ScTiN2 (space group P3m1); DFT-PBE; N(E) within ~0.4 eV of EF 0.273 states/eV per atom
orthorhombic Sn3SiO8 (space group Immm, No. 71); MACE-MPA-0+D3(BJ) (machine-learned potential); average volume per atom 11.2 Å³ per atom
trigonal Te (space group P3121), (10-11) surface, 8.4 Å film; DFT-r2SCAN; WF 5.46 eV [expt.: Te (hexagonal, P3121): work function 4.95 eV]
trigonal SrCdSnH2 (space group P3m1, No. 156); DFT-PBEsol; K0 42 GPa
Al5As2Sb3 (space group I-4m2), (100) surface, 4.2 Å film; DFT-HSE06; calculated Eg (direct) 1.979 eV
hcp technetium (space group P63/mmc, No. 194), (0001) facet, 8.8 Å thick; PW91 (remark: doubtful: it includes the strain energy of another functional's geometry); surface energy σ 2.16 J m-2
trigonal trimagnesium diphosphide (space group P-3m1, No. 164), neutral magnesium-site vacancy (4-fold site), 30-site supercell; DFT-PBEsol; mean radial displacement of the defect's first coordination shell (positive outward) 0.092 Å; largest host-atom relaxation distance 0.342 Å
rhombohedral Lu3InAl4O12 (space group R3, No. 146); DFT-PBEsol; E_form -3.11 eV/atom
trigonal MoSeTe (space group P-3m1, No. 164), ultrathin sheet, 4L; PBE+D3(BJ); cleaving energy 0.65 J m-2
monoclinic In3GaSe2S2 (space group Pm, No. 6); PET-OMat-S+D3(BJ) (machine-learned potential); Hill shear modulus 15.97 GPa; Hill-averaged Young's modulus 40.53 GPa; highest Γ-point phonon frequency of the simulation cell 294.3 cm-1; energy relative to the composition-weighted average of In3GaSe4 and In3GaS4 in their Pm forms 6.042 meV per atom
tetragonal SnSi2Ge3 (space group I-4m2, No. 119); MACE-MPA-0 (machine-learned potential); E_form 0.07 eV/atom
hawleyite (cadmium monosulfide), (110) facet, 8.4 Å thick; HSE06@PBE; calculated Eg (direct) 2.528 eV [expt.: bulk CdS (sphalerite, F-43m): band gap 2.4 eV]